Formula & Space group & Case & Functional & Remark & Highest zone-center phonon frequency [cm-1] \\
\hline
Na2LiGaI4 & I4/mmm & - & HISS+SOC & without LO-TO splitting & 205 \\
LaOs$_{2}$Al$_{2}$B & P4/mmm & - & PET-OMat-S (machine-learned potential) & without LO-TO splitting & 608 \\
Hf$_{3}$TiPd$_{2}$ & P4mm & under biaxial strain of -0.8% in the (001) plane & r2SCAN & without LO-TO splitting & 258 \\
Ba$_{4}$SrTe$_{5}$ & R$\bar{3}$m & ε = +3.6% along [0001], all other strain components zero & r2SCAN & without LO-TO splitting & 141 \\